Computed values

crystal, system, method, remark, result
clean Cu(111) surface, "pentanenitrile adsorbed, cell footprint 0.88 nm²", r2SCAN+rVV10, -, "adsorption energy for molecular (undissociated) adsorption, negative if favourable -0.94 eV"
"thermal-mode ALD Mo on Mo(321) (precursor: Mo(CO)6, co-reactant: HCOOH)", "doses: 10 Pa for 2 s then 100 Pa for 10 s, with 5 s purges", a mean-field microkinetic model on rev-vdW-DF2 (worse than guessing on published processes), "this model missed its lab check; every site acts as a step edge in the model; the model has no sink for the precursor's carbon, so any that stays limits growth; saturation is unsure, as dense layers rebuild the surface; no growth of Mo, with solid C favoured; that may be false, as this functional puts deposition too far uphill; the precursor alone deposits more if its residues can form a compound", net number of Mo atoms deposited per unit area per cycle at 200 °C 0.00 atoms/nm²
"disordered RuO2 layer on Ru(0001), with 3.8 OH per nm² (a model of ruthenium's native oxide)", "MoOCl4 adsorbed, 1.57 nm² cell", transition-state theory on optB88-vdW//r2SCAN+rVV10, not checked against measurements; includes a rearrangement of the surface; its electronic state is in doubt; one patch of a glass that a learned potential made; with estimated vibrations, Arrhenius E_a for molecular desorption at 250 °C 2.06 eV; log10 of the first-order rate constant for molecular desorption in s⁻¹ at 150 °C -6.2; log10 of the first-order rate constant for molecular desorption in s⁻¹ at 250 °C -1.5; log10 of the first-order rate constant for molecular desorption in s⁻¹ at 350 °C 1.7; log10 of the first-order rate constant for molecular desorption in s⁻¹ at 450 °C 4.0
InP, "point defect Au_In, [defect] = 1×10²⁰ cm⁻³, q = -2, ignoring scattering from mobile carriers", PBEsol (partly with r2SCAN force constants) + T-matrix and Boltzmann transport, the same calculation in r2SCAN missed its lab check on dopants that give free carriers; the defect's scattering is probably a little low, ⟨τ_ph-def⁻¹⟩ at 0.5 THz (IFC perturbation only) 0.021 ns⁻¹; ⟨τ_ph-def⁻¹⟩ at 1 THz (IFC perturbation only) 1.1 ns⁻¹; ⟨τ_ph-def⁻¹⟩ at 1.5 THz (IFC perturbation only) 51 ns⁻¹; ⟨τ_ph-def⁻¹⟩ at 2 THz (IFC perturbation only) 40 ns⁻¹; ⟨τ_ph-def⁻¹⟩ at 3 THz (IFC perturbation only) 4.0 ns⁻¹